When MgCdTeS [R3m] is calculated with r2SCAN+rVV10, the V/N is 28.4 A^3/atom.